[r²SCAN] ZrC in Fm-3m, dissolved Mg, rich limits set by the pure elements or spontaneous vacancies, ignoring other compounds (remark: this method missed its lab check; this route is in doubt): equilibrium Ea for Zr-vacancy-assisted diffusion from the ground-state site, Zr-rich = 10.89 eV, equilibrium activation energy for diffusion by the Zr vacancy mechanism, relative to its most stable site (C-rich limit) = 9.75 eV
[GGA-PBEsol] β-Si₃N₄(0001) (NH₂: 6.0 nm⁻², NH: 6.0 nm⁻²), band of the C-C stretch of CH3 bonded to C (mixed with the wag of CH2 bonded to C and Si; one mode per cell) at the reacting site after the step N-H* + Si(nPr)(OMe)3 → N-Si(nPr)(OMe)2* + MeOH, cell area 1.5 nm² (remark: not checked against measurements; the product may have lower forms; rough, from few k-points): IR intensity per cell summed over both in-plane directions = 13 km/mol
[HSE06] 4H-silicon carbide, tantalum interstitial (Taᵢ), 4H polytype, charge +2, spin 1/2, about Cs symmetry, nucleus: C with 4 Si at 1.88 to 1.89 Å, 4.61 Å from the atom with the most spin, mean of 2 alike: isotropic HFCC for ¹³C = 7.39 MHz, axial component b of the carbon-13 hyperfine tensor (A∥ = a + 2b) = 0.70 MHz, spin-up minus spin-down electron count in the atom's Voronoi cell = 0.007 electrons, integrated s spin density inside the atomic PAW sphere = 0.001 electrons, p contribution to the site's PAW-sphere spin magnetisation = 0.003 electrons
[rev-vdW-DF2] clean Ir(111) surface, band of the C-H stretch of CH bonded to two C and Ir (2 modes per cell) at the reacting site after the step Pt(MeCp)Me3 → Pt(MeCp)Me2* + Me*, cell area 1.0 nm² (remark: other bonds also changed, which the equation doesn't show; the product may have lower forms): mean length of the bonds involved in the stretch = 1.105 angstrom
[HSE06] sinoite (disilicon dinitride oxide), boron–phosphorus complex (BSi–PSi), q = -1, S = 1/2, approximately C1 symmetry (remark: this charge is never the stable one): spin population summed over all B atoms = 0.06 electrons, spin population summed over all N atoms = 0.27 electrons, spin population summed over all O atoms = 0.14 electrons, spin population summed over all P atoms = 0.41 electrons, spin population summed over all Si atoms = 0.12 electrons
[r²SCAN] amorphous 3:1:1 indium-gallium-zinc oxide, Zn atom (bonded to 4 O; 3.81 Å from the defect) at an O vacancy (charge 0; the missing O was bonded to 4 In; nearest metals In at 1.8 Å, In at 1.9 Å, In at 2.3 Å, In at 2.8 Å and Zn at 3.8 Å) (remark: not checked against measurements; a learned potential made the glass; the structure isn't a minimum in HSE06; includes a lasting rearrangement of the glass; with the core hole its sign may differ): initial-state Zn 1s binding energy relative to the average for zinc in the defect-free film = 0.10 eV, initial-state Zn 1s core-level binding energy shift relative to the same atom in the defect-free structure = -0.04 eV
[rev-vdW-DF2] Sb_Se in free-standing monolayer penta-PdSe₂ (remark: a lower bound, as the guest's own compounds aren't counted; not checked against measurements): formation energy of the neutral defect (Se-rich, Sb from solid Sb) = 0.78 eV, formation energy of the neutral defect (Pd-rich, Sb from solid Sb) = 0.59 eV
[r2SCAN+rVV10] bare Ru(0001), band of the antisymmetric C-H stretch of CH3 bonded to N (2 modes per cell) at the reacting site before the step SiMe3* → SiMe2* + Me* (earlier: SiMe3(NMe2) dissociates at its bond to NMe2), 1.0 nm² cell: mean length of the bonds involved in the stretch = 1.100 angstrom, axial component of the bond's Cartesian interatomic force constant = 27.9 eV/Å²